Task: estimate the MEAM (force field) result for AlN (+1.2% biaxial strain in the (0001) plane).
Answer: energy relative to the unstrained structure 3.221 meV atom⁻¹ and half-trace of the in-plane stress tensor (compression negative) 4.002 GPa

Task: estimate the PBEsol result for GaIn2N3 [Cm] (-1.5% biaxial strain in the (010) plane).
Answer: energy relative to the unstrained structure 5.455 meV atom⁻¹ and half-trace of the in-plane stress tensor (compression negative) -4.025 GPa

Task: estimate the PBE+D3(BJ) result for TiSn3S5Se3 [P3m1] (+1.2% uniaxial strain along [1-100]) (remark: doubtful: the cells may differ in a second way, such as a distortion that only some of them made, so their differences needn't come from the stated change).
Answer: energy relative to the unstrained structure 0.956 meV atom⁻¹

Q: What does PET-OMAD-S (machine-learned potential) give for ordered Hf0.5Ti0.5Ge0.5Si1.5 [C2] (-0.5% uniaxial strain along [100])?
A: The energy relative to the unstrained structure is 0.305 meV atom⁻¹ and the axial stress under uniaxial loading (tensile positive) is -1.282 GPa.

Task: estimate the SevenNet-l3i5+D3(BJ) (machine-learned potential) result for CsCl-type BrRb [Pm-3m] (+2.25% uniaxial strain along [110], other dimensions held).
Answer: energy relative to the unstrained structure 1.467 meV atom⁻¹ and axial stress under uniaxial loading (tensile positive) 0.579 GPa

Q: What does PBE give for Al4GaInSb6 [P3m1] (+1.6% biaxial strain in the (0001) plane, other dimensions held)?
A: The energy relative to the unstrained structure is 5.400 meV atom⁻¹ and the half-trace of the in-plane stress tensor (compression negative) is 1.693 GPa.

Task: estimate the PBEsol result for Mn5Pt2Re [Amm2] (-2.4% uniaxial strain along [001], other dimensions held) (remark: doubtful).
Answer: energy relative to the unstrained structure 12.07 meV atom⁻¹

Q: What does GFN1-xTB (tight binding) give for ordered Ga1.5Al0.5O3 [Cm] (+2% uniaxial strain along [010])?
A: The energy relative to the unstrained structure is 2.276 meV atom⁻¹ and the axial stress under uniaxial loading (tensile positive) is 3.254 GPa.